First-principles data

gaseous NO⁻, triplet, anion of: nitric oxide by PBE0-D3(BJ)//ωB97X-D3(BJ) (remark: the singlet is spin-contaminated, so the true gap is probably about twice this) => electronic energy of the singlet relative to the triplet 0.35 eV
gaseous IrBr3, name: iridium tribromide by PBE0-D3(BJ)//ωB97X-D3(BJ) => electronic energy of the singlet relative to the triplet 0.25 eV, electronic energy of the quintet relative to the triplet 0.26 eV
gaseous TaFCl⁻, triplet, anion of: chlorofluorotantalum by r2SCAN-D4//ωB97X-D3(BJ) (remark: the singlet is spin-contaminated, so the true gap is probably about twice this; a ground state's spin is unsure) => electronic energy of the singlet relative to the triplet -0.11 eV
gaseous Sn(CF3)⁻, triplet, anion of: (trifluoromethyl)tin by ωB97M-V//ωB97X-D3(BJ) (remark: the singlet is spin-contaminated, so the true gap is probably about twice this) => electronic energy of the singlet relative to the triplet 0.18 eV
gaseous NbO⁻, triplet, anion of: niobium monoxide by B2GP-PLYP-D3(BJ)//ωB97X-D3(BJ) (remark: the singlet is spin-contaminated, so the true gap is probably about twice this; spin-contaminated) => electronic energy of the singlet relative to the triplet 0.24 eV
gaseous RhMeF⁻, triplet, anion of: fluoro(methyl)rhodium by r2SCAN-D4//ωB97X-D3(BJ) (remark: the singlet is spin-contaminated, so the true gap is probably about twice this) => electronic energy of the singlet relative to the triplet 0.49 eV
gaseous Ru(OAc)⁺, triplet, cation of: (acetato)ruthenium by ωB97M-V//ωB97X-D3(BJ) (remark: the singlet is spin-contaminated, so the true gap is probably about twice this) => electronic energy of the singlet relative to the triplet 0.35 eV
gaseous GeH⁻, triplet, anion of: germylidyne radical by B2GP-PLYP-D3(BJ)//ωB97X-D3(BJ) (remark: the singlet is spin-contaminated, so the true gap is probably about twice this) => electronic energy of the singlet relative to the triplet 0.23 eV
gaseous Ir(C5Me5)(CO), name: carbonyl(pentamethylcyclopentadienyl)iridium by PBE0-D3(BJ)//ωB97X-D3(BJ) (remark: the singlet is spin-contaminated, so the true gap may differ much; a ground state's spin is unsure) => electronic energy of the singlet relative to the triplet 0.09 eV
gaseous TaCl4⁻, triplet, anion of: tantalum tetrachloride by ωB97M-V//ωB97X-D3(BJ) (remark: the singlet is spin-contaminated, so the true gap may differ much; a ground state's spin is unsure) => electronic energy of the singlet relative to the triplet 0.04 eV
gaseous W(CO)2, name: dicarbonyltungsten by r2SCAN-D4//ωB97X-D3(BJ) (remark: the singlet is spin-contaminated, so the true gap is probably about twice this) => electronic energy of the singlet relative to the triplet 0.20 eV
gaseous CoH(CO)2, name: dicarbonylhydridocobalt by ωB97M-V//ωB97X-D3(BJ) (remark: the singlet is spin-contaminated, so the true gap may differ much) => electronic energy of the singlet relative to the triplet 0.44 eV
gaseous RhCl2⁻, triplet, anion of: rhodium dichloride by r2SCAN-D4//ωB97X-D3(BJ) (remark: the singlet is spin-contaminated, so the true gap is probably about twice this) => electronic energy of the singlet relative to the triplet 0.53 eV
gaseous IrOBr2⁻, triplet, anion of: dibromooxoiridium by PBE0-D3(BJ)//ωB97X-D3(BJ) (remark: the singlet is spin-contaminated, so the true gap is probably about twice this) => electronic energy of the singlet relative to the triplet 0.16 eV
gaseous OsOCl3⁺, triplet, cation of: trichlorooxoosmium by ωB97M-V//ωB97X-D3(BJ) (remark: the singlet is spin-contaminated, so the true gap is probably about twice this) => electronic energy of the singlet relative to the triplet 0.22 eV
gaseous TiCl(OH), name: chloro(hydroxo)titanium by PBE0-D3(BJ)//ωB97X-D3(BJ) (remark: the singlet is spin-contaminated, so the true gap is probably about twice this) => electronic energy of the singlet relative to the triplet 0.42 eV